DFT results

Q: What does harmonic transition-state theory on rev-vdW-DF2 give for the reaction SiCl4* → SiCl3* + Cl* on Ni/Si-terminated NiSi(111) precovered with 6.9 Cl per nm² (1.16 nm² cell) (remark: this method missed its lab check on clean surfaces' barriers; the saddle has no imaginary mode on a rigid slab; the saddle is mainly another motion than the bond's breaking; may be too fast, as any rise to the separated fragments isn't counted)?
A: The log10(k1/s⁻¹), forward step, T = 200 °C is -9.8, the log10(k1/s⁻¹), forward step, T = 300 °C is -6.0, the log10(k1/s⁻¹), forward step, T = 400 °C is -3.3 and the log10 of the reactive sticking coefficient at 300 °C, neglecting site blocking by the layer is -18.8.

Task: estimate the harmonic transition-state theory on r²SCAN+rVV10//rev-vdW-DF2 result for the conversion of the ethyl ligand to ethylidene, Ru(C2H5)Cp(CO)2* → Ru(CH3CH)Cp(CO)2* + H*, on Ru(0001) bearing 7.5 CO per nm² (supercell area of 1.59 nm²) (remark: the same calculation in rev-vdW-DF2 missed its lab check on clean surfaces' barriers; may be too fast, as any rise to the separated fragments isn't counted).
Answer: log10(k1/s⁻¹), forward step, T = 200 °C 10.5, log10(k1/s⁻¹), forward step, T = 300 °C 10.9, log10(k1/s⁻¹), forward step, T = 400 °C 11.2 and log10 of the reactive sticking coefficient at 300 °C, neglecting site blocking by the layer 0.0

Q: What does harmonic transition-state theory on RPBE//rev-vdW-DF2 give for the AlI2* + CuI* → AlI3* + Cu* step on the (101) facet of θ-phase CuAl2 with Al/Cu termination (remark: a lower path, on which other bonds change too, may exist; only an estimate, as no saddle converged)?
A: The log10 of the forward rate coefficient in s⁻¹ per surface site at 200 °C, for unit coverages of the reactants is 8.3, the log10 of the forward rate coefficient in s⁻¹ per surface site at 300 °C, for unit coverages of the reactants is 9.0, the log10 of the forward rate coefficient in s⁻¹ per surface site at 400 °C, for unit coverages of the reactants is 9.5 and the log₁₀(k_−1/s⁻¹), reverse step, per site with θ = 1 for each reacting adsorbate, T = 300 °C is 9.3.

Q: What does harmonic transition-state theory on optB88-vdW//rev-vdW-DF2 give for the HI* dissociation step to H* + I* on Al3Sc(111), Al/Sc termination, 6.0 I per nm² precoverage (supercell area of 1.16 nm²) (remark: the same calculation in rev-vdW-DF2 missed its lab check on clean surfaces' barriers)?
A: The log10(k1/s⁻¹), forward step, T = 200 °C is 10.9, the log10(k1/s⁻¹), forward step, T = 300 °C is 11.2, the log10(k1/s⁻¹), forward step, T = 400 °C is 11.5, the log₁₀(k_−1/s⁻¹), reverse step, per site with θ = 1 for each reacting adsorbate, T = 300 °C is 2.6 and the log10 of the reactive sticking coefficient at 300 °C, neglecting site blocking by the layer is -1.1.